With DFT-r2SCAN, we obtain for La2Cu2Ge3 (space group Cmcm) a resistivity × MFP, worst axis of 122 ×10⁻¹⁶ Ω m².
With DFT-r2SCAN, we obtain for orthorhombic ScPd4Au (space group No. 65) a resistivity × MFP, worst axis of 22.1 ×10⁻¹⁶ Ω m².
Calculations on trigonal Ba3CaSn2O9 (space group No. 164) with DFT-r2SCAN yield a resistivity × MFP, worst axis of 153 ×10⁻¹⁶ Ω m² and a current spin polarisation P of -100 %.
Calculations on orthorhombic CuSi2P3 (space group No. 44) with DFT-r2SCAN yield a resistivity × MFP, worst axis of 809 ×10⁻¹⁶ Ω m².